First-principles data

Q: What does DFT-HSE06 give for tetragonal AgCuCdSiSe4 [I-4] (same cell size and shape as AgCuZnSiSe4)?
A: The theoretical minimum direct band gap is 1.665 eV.

Q: What does rVV10 give for rhombohedral zirconium diselenide (ZrSe2) [R3m]?
A: The mean atomic volume is 25.9 Å³/atom.

Task: estimate the HISS result for triclinic CsYIn2BrCl5 [P1].
Answer: mean atomic volume 37.6 Å³/atom

Q: What does MS1 give for CaZnSi2N4 [I-4]?
A: The theoretical minimum direct band gap is 3.291 eV.

Task: estimate the DFT-HSE06 result for tetragonal MgZnGeS4 [I-4].
Answer: theoretical minimum direct band gap 3.538 eV

Task: estimate the rVV10 result for monoclinic Sn2Ge2SSe3 [Pm] (biaxial ε∥ = +1%, (001) plane).
Answer: minimum optical phonon frequency ω_min at the Γ point (imaginary modes negative) 26.93 cm⁻¹

Q: What does DFT-r2SCAN give for MgHf2In3 [P2/m]?
A: The mean atomic volume is 21.3 Å³/atom.

Q: What does WC give for cubic LiScIrAs [F-43m] (same cell size and shape as LiScIrSb)?
A: The theoretical energy gap is 0.00 eV.